| compound | space group | functional | ΔEf [eV atom⁻¹] |
|---|---|---|---|
| tetragonal Co2Ba2O5 | I4/mmm, tetragonal | r2SCAN | -1.94 |